| Formula | Space group | Case | Theory | Remark | Result |
|---|---|---|---|---|---|
| clean GaP(110) slab | - | reaction InCl(g) → InCl* (adsorption of a growth species), in-plane supercell area of 1.25 nm² | r²SCAN+rVV10 | - | shortest bond from the adsorbed In to the surface's Ga 2.71 Å; shortest bond from the adsorbed In to the surface's P 2.95 Å |
| monoclinic HfO2 | P21/c | Tc on Hf's site, net spin 1 μB at charge -2 and 0 μB at charge -3 | DD-r²SCAN | one charge is never the lowest (negative U); a lower electronic state was found; such values missed their lab check | vertical photoionization energy (electron release from charge -3) 2.16 eV |
| the reaction C2H5* → CH3CH* + H* on Ru/Si-terminated CsCl-type RuSi(110) | - | - | RPBE//rev-vdW-DF2 | not checked against measurements | reaction energy (each species adsorbed separately) 0.78 eV |
| a free-standing (-111) film of 5 cation layers cut from monoclinic (P21/c) ZrO2 | - | bare | r²SCAN+rVV10 | not checked against measurements | surface stress along the cell's 6.76 Å edge (positive if tensile) 3.60 N/m; surface stress perpendicular to the cell's 6.76 Å edge (positive if tensile) 2.16 N/m; magnitude of the shear surface stress along the cell's 6.76 Å edge 0.15 N/m |
| interstitial Mg in amorphous Ta₅₀Si₂₀N₃₀ | - | relaxed from the largest voids, site-averaged | PBEsol on r²SCAN geometries | not checked against measurements; a learned potential made the glass | solution energy (against bulk Mg) 0.80 eV |
| reactant complex of the gas-phase abstraction Ir(EtCp)(cod) + CH3 → Ir(cyclo[CH2CH2CHCHCH2CHCHCH])(EtCp) + CH4 | - | doublet; cod: 1,5-cyclooctadiene | r²SCAN-D4//ωB97X-D3(BJ) | not checked against measurements | enthalpy at 298 K relative to the separated reactants -5.3 kJ/mol |
| low-density amorphous InGaZnO₄ (5.24 g/cm³) | - | Ga atom (neighbours O at 1.81, 1.87 and 1.89 Å; nearest metal Zn at 3.01 Å; 1.7 Å from the defect) with the most spin in its sphere at an O vacancy (charge +1; the missing O was bonded to 2 Ga and 1 Zn; nearest metals Ga at 1.7 Å, Ga at 1.8 Å, Zn at 3.3 Å, Ga at 3.9 Å and In at 3.9 Å) | LAK on r²SCAN geometries | a learned potential made the glass; this form is never the stable one in HSE06 | net s spin on the atom (in its PAW sphere) 0.093 electrons; net p spin on the atom (in its PAW sphere) 0.094 electrons; net d spin on the atom (in its PAW sphere) 0.003 electrons |
| beta-Si₃N₄ | #176 | Se_N defect, +1 charged defects on the threefold-axis N site (2c), 1×10^20 per cm³, phonon scattering by free carriers not included | r²SCAN + T-matrix and Boltzmann transport | this method missed its lab check on dopants that give free carriers; the defect's scattering is probably a little low; this method makes the pure crystal's conductivity far too high | lattice thermal conductivity at 300 K (perpendicular to c) 63.6 W/(m K); lattice thermal conductivity at 300 K (along c) 132 W/(m K) |
| beta-Ga₂O₃ | - | Pdᵢ defect, in the most stable geometry along its diffusion pathway | GGA-PBEsol | a rival form or path lies close; not checked against measurements | relaxation volume (charge +2, Fermi level at the valence band top) 16.2 Å³; relaxation volume (charge +2, Fermi level at the conduction band bottom) 30.8 Å³ |
| H_i defect in amorphous In-Ga-Zn oxide, cation ratio In:Ga:Zn = 1:1:2 | - | - | DD-PBE0 | a learned potential made the glass; not checked against measurements; only 11 of 32 sites gave a value; in r2SCAN it would probably ionise first at some sites; a larger cell would probably lower r2SCAN's barrier at most sites | standard deviation over sites of the lowest single-hop barrier (charge -1, from H on metal to a hydroxyl) 0.33 eV |
| pristine Ru(0001) | - | reaction [C4H11O3P]* + Ru(dmbd)(CO)3 → [C4H11O3P]Ru(dmbd)(CO)2* + CO (Ru(dmbd)(CO)3 = tricarbonyl(2,3-dimethylbutadiene)ruthenium) at a full inhibitor layer of butylphosphonic acid (bound by BuPO3H2 → PC4H10O3* + ½ H2; 5.7 per nm²), less one molecule per cell,, at a gas pressure of 10 Pa, in a 1.57 nm² simulation cell | transition-state theory on optB88-vdW//r²SCAN+rVV10 | not checked against measurements; a higher saddle may lie on the way; a spectator ligand has slipped on or left its metal; the reference layer relaxed to a lower form; with estimated vibrations | log10 of the net rate per site in s⁻¹, ignoring competing reactions (150 °C) -29.1; log10 of the net rate per site in s⁻¹, ignoring competing reactions (250 °C) -24.1; log10 of the net rate per site in s⁻¹, ignoring competing reactions (350 °C) -20.7 |
| SiCl₂SiCl₃–NiSi(010) adsorption system (nickel/silicon surface termination, Miller indices in the b < a < c setting) | - | - | rev-vdW-DF2 | - | shortest bond from adsorbate Si to surface Si 2.36 Å; shortest bond from adsorbate Cl to surface Ni 2.29 Å; longest Cl-Si bond length within the adsorbate 2.41 Å; Si-Si bond length within the adsorbate 2.36 Å |
| phosphorus at the coincidence-lattice interface between the (110) face of Mo and the (0001) face of Ru | - | areal solute density 1/1.05 nm⁻², commensurate 15:16 surface cells, θ = 24.7°, ε(Ru) = 3%, 0.9% | RPBE | the same calculation in r2SCAN missed its lab check; an idealized interface, with no sites tried inside the Ru | Rice-Wang change in the work of separation per solute atom (negative if embrittling) (solute on the Mo fracture surface) -1.27 eV |
| HfZrO4 | Pc | La on Hf's site, an ordered alloy, in its lowest form at each charge | HSE | not checked against measurements | change in formation energy at a hydrostatic volume change of -1.5% (charge -1, Fermi level at the valence band top) 300 meV; change in formation energy at a hydrostatic volume change of +1.5% (charge -1, Fermi level at the valence band top) -286 meV; change in formation energy at -2% biaxial strain in the (001) plane (charge -1, Fermi level at the valence band top) 527 meV; change in formation energy at +2% biaxial strain in the (001) plane (charge -1, Fermi level at the valence band top) -486 meV; change in formation energy at -1% strain under uniaxial stress along [100] (charge -1, Fermi level at the valence band top) 55 meV; change in formation energy at +1% strain under uniaxial stress along [100] (charge -1, Fermi level at the valence band top) -54 meV |
| non-crystalline In–Ga–Zn oxide with [In]:[Ga]:[Zn] = 2:1:1 | - | Ga atom (bonded to 4 O; 3.86 Å from the defect) at an O vacancy holding one H (charge -1; as H on metal; the missing O was bonded to 3 In and 1 Zn; nearest metals Zn at 1.9 Å, In at 2.2 Å, In at 2.2 Å, In at 2.8 Å and Zn at 3.5 Å) | HSE06 on r²SCAN geometries | such values missed their lab check; a learned potential made the glass; it may ionize in a larger cell; metals trap two of the electrons, and in HSE06 such forms are almost never as stable as charge +1 | quadrupole coupling C_Q of ⁷¹Ga 12.8 MHz |
| NiAl | #221 | free-standing (111) slab, 1.07 nm thick,, ordered array of 7.1 nitrogen adatoms per nm² on the upper face of 13 atomic layers ending in aluminum on both sides | r²SCAN | this method missed its lab check on elements' work functions | work function (mean of the top and bottom faces) 4.37 eV |
| initially bare InP(110), after adsorbing 4.1 H per nm² | - | removal of one surface atom as PH3(g), 1.47 nm² cell | r²SCAN+rVV10 | not checked against measurements; an upper bound | removal energy (at the easiest site found, with any ligands taken from the surface) 1.54 eV |
| elementary step CCHCHCC* + * → CHCC* + CHC* on Mo(111) | - | - | rev-vdW-DF2 | a much lower path may exist | C-C distance in the transition state (breaking bond) 1.85 Å; magnitude of the transition state's imaginary frequency (rigid slab) 271 cm-1; net Bader charge on the adsorbate in the transition state -2.93 e; zero-point correction to the forward barrier -0.14 eV |
| gas-phase reaction TaCl4(NiPr2) → TaCl4(NHiPr) + propene | - | - | transition-state theory on PBE0-D3(BJ) | not checked against measurements | log10 of the high-pressure rate constant in s⁻¹ (200 °C) -8.2; log10 of the high-pressure rate constant in s⁻¹ (300 °C) -4.3; log10 of the high-pressure rate constant in s⁻¹ (400 °C) -1.5 |
| *CHCHCHCHCO → *CCHCHCHCO + *H over Rh(111) | - | - | harmonic transition-state theory on RPBE//rev-vdW-DF2 | - | log10 of the forward rate constant in s⁻¹ (200 °C) 8.0; log10 of the forward rate constant in s⁻¹ (300 °C) 9.0; log10 of the forward rate constant in s⁻¹ (400 °C) 9.7; log10 of the backward rate constant in s⁻¹ (300 °C, per site at unit coverages) 8.6 |
| Mg-doped wurtzite ZnO with Mg on 75% of cation sites | - | zero stress, single Mg₃₆Zn₁₂O₄₈ SQS, monodomain state | r²SCAN | not checked against measurements | piezoelectric constant e33 1.66 C/m²; piezoelectric constant e31 -0.66 C/m²; piezoelectric constant e15 -0.41 C/m²; piezoelectric constant e31,f of a clamped film -1.71 C/m² |
| Lu-doped tetragonal (P42/nmc) HfO₂ with Lu on 12.5% of cation sites and compensating vacancies on 3.12% of O sites | - | cell and ions relaxed to zero stress, single Hf₂₈Lu₄O₆₂ SQS cell | r²SCAN+rVV10 | the tetragonal cell is distorted, and is tetragonal only on average | density 10.502 g/cm³; effective polar phonon frequency 218 cm-1 |
| alpha-quartz SiO2 | P3221 | Cu on Si's site, charge 0, spin 3/2, about C2 symmetry, nucleus: O with 2 Si at 1.61 Å, 4.25 Å from the atom with the most spin, mean of 2 alike | r²SCAN on HSE06 geometries | in a test radical the isotropic part was over 25% off the all-electron value | isotropic ¹⁷O hyperfine coupling a -3.47 MHz; axial ¹⁷O hyperfine coupling b (A∥ = a + 2b) -1.15 MHz |
| the aqueous cleavage of the Si-N bond of Si(OH)3-NHSiH3 (a cluster model of silicon nitride) by H3PO4 with H3O⁺ | - | 3 further explicit waters, etchant at 1 mol/L, its parts already together, associative path | B3LYP-D4/C-PCM | this method missed its lab check; ωB97M-V's Si-N barriers are far below those from measured etch rates | Gibbs energy rise at 25 °C (between the two points that set ωB97M-V's barrier) 21.1 kJ/mol |